Calculated properties

crystal  symmetry  system  theory  remark  result
Hg4Zn4Se7S  P1  -  LDA  -  enthalpy of mixing ΔH_mix from the Pna21 end members HgZnS2 and HgZnSe2 1.350 meV per atom
ordered Ga0.5Al0.5N  I-42d  -  HSE06  doubtful: it includes the strain energy of another functional's geometry  formation energy per atom -1.06 eV atom⁻¹
Nb3Pd2  I4/mmm  -1.5% biaxial strain in the (001) plane  PBEsol  without LO-TO splitting  maximum zone-center phonon frequency (no LO-TO splitting) 238 1/cm
InScO3  R32  -  mBJ  -  calculated direct band gap 5.044 eV
Sc3PS2  Immm  -  r2SCAN  -  average volume per atom 18.1 A^3/atom
Ag2ZnSiS4  I-4  -  mBEEF  -  formation energy per atom -0.58 eV atom⁻¹
In2Te5  C2/m  +1.5% uniaxial strain along [010]  rVV10  without LO-TO splitting  maximum zone-center phonon frequency (no LO-TO splitting) 182 1/cm
GaAl3As2PSb  Pm  -  LDA  -  formation energy per atom -0.37 eV atom⁻¹